Simulation summary

r²SCAN+rVV10 run on a-SiO_x with x = 1.75 (simulation cell: Si40O70), one HF molecule (remark: not checked against measurements; the glass is a bond-switching model) finished: solution energy at the lowest site (from the free gas, negative if bound, median over 5 cells) = -0.57 eV, solution energy at the lowest site with zero-point energy (from the free gas, negative if bound, median over 5 cells) = -0.49 eV